First-principles data

* In2Ga2AlP5 in R3m: PBEsol average volume per atom 22 Å^3/atom
* Li₂SiGeTa₂O₁₀ in C2: SevenNet-l3i5 (machine-learned potential) average volume per atom 13 Å^3/atom
* TaVSb2O10 in Cm: PET-MAD-S 1.6 (machine-learned potential) average volume per atom 13 Å^3/atom
* Cu2MnPtS4 in Fmm2: MACE-MPA-0 (machine-learned potential) (remark: doubtful: it relaxed to a cell whose proportions differ from the given one's by over 8%) average volume per atom 19 Å^3/atom